First-principles data

When a surface Si atom (bonded to 3 Si, and to N of the adsorbate; 0.2 Å below the adsorbate-free surface's top heavy atom) beside the adsorbed product of the step Hf(NEtMe)4 → Hf(NEtMe)3* + NEtMe* on bare Si(100) slab with p(2×2) dimer buckling (coverage 0.85 per nm²) is calculated with r²SCAN+rVV10 (remark: the product may have lower forms), the smallest bonded Si–Si distance is 2.37 Å, the maximum Si–Si bond length is 2.41 Å and the interatomic distance of the Si-N bond (substrate to adsorbate) is 1.74 Å.